crystal & symmetry & system & functional & result \\
\hline
monoclinic ordered SnTe$_{0.5}$Se$_{0.5}$ & P2$_1$, no. 4 & temperature: 600, bands: hse06, carriers: electrons, doping: 19 & r2SCAN's bands fitted to HSE06's (with spin-orbit coupling) & energy gap E$_g$ of the band structure used, at the HSE06+SOC level 0.89 eV \\
rhombohedral In$_4$ZnP$_4$Te & R3m, no. 160 & - & r2SCAN meta-GGA & calculated band gap 0.1 eV \\